Al1 As4 In3 (P3m1), (0001) in-plane biaxial strain of +0.75%; HSE06; calculated band gap 0.8 eV
Ag2 Ba1 P2 Sr1 (P-3m1); PET-OMAD-S (machine-learned potential); elastic constant C44 32.39 GPa; Poisson's ratio (Hill average) 0.240; longitudinal speed of sound in a polycrystal 4.201 km/s; transverse speed of sound in a polycrystal 2.457 km/s; elastic Debye temperature 281.9 K